Task: estimate the r²SCAN+rVV10 result for the band of the Si-F stretch of F bonded to Si (mixed with the Si-N stretch of NH bonded to two Si; motion of the slab's own bonds; the higher in wavenumber of 2 such; 2 modes per cell) on amorphous Si3N4 with 4.3 F and 4.3 NH per nm² (A_cell = 1.2 nm²) (remark: one small patch, and a learned potential made the glass).
Answer: mean bond distance of the stretching bonds 1.586 Å, Cartesian interatomic force constant along the bond 30.7 eV/Å² and share of the assigned vibration in the band 54 %

Task: estimate the rev-vdW-DF2 result for the band of the N-H stretch of NH bonded to Hf and Si (one mode per cell) at the reacting site after the step N-H* + Hf(NEtMe)4 → N-Hf(NEtMe)3* + HNEtMe on low-cristobalite SiO2(101) (NH2 coverage: 4.9 nm⁻²) (A_cell = 1.6 nm²) (remark: one of several forms of this termination; the product may have lower forms).
Answer: mean bond distance of the stretching bonds 1.028 Å

Q: What does r²SCAN+rVV10 give for the band of the Si-H stretch of SiH bonded to three Si (4 modes per cell) on Si(100)-(2×1) surface made up of H–Si–Si–NH2 dimers with all NH2 groups on one side of the row (A_cell = 1.2 nm²)?
A: The mean bond distance of the stretching bonds is 1.498 Å and the Cartesian interatomic force constant along the bond is 15.5 eV/Å².